When a freestanding sheet of Hf2TaSe6 (space group R-3) (4-layer stack) is calculated with r2SCAN+rVV10, the work function φ is 5.03 eV.

We ran MS2 on K3Na3Cd3Sn2PbS12 (space group C2) and found that its reciprocal of the direction-averaged inverse hole effective mass is 1.026 mₑ and its median of the energy distribution of optical transitions is 5.970 eV.